First-principles data

| Crystal | Symmetry | Case | Theory | Remark | Result |
|---|---|---|---|---|---|
| rhombohedral Ga₂Al₅N₇ | R3m, No. 160 | C atom occupying a N lattice site (C_N) (site 1 of 7), 14.3% C | DFT-PBEsol | doubtful | net spin moment of the cell 0.210 μB; largest spin moment on one atom 0.097 μB |
| orthorhombic Sc₄Pt₃Ge | Pmm2, No. 25 | - | DFT-r2SCAN | - | volume 18.8 Å³/atom |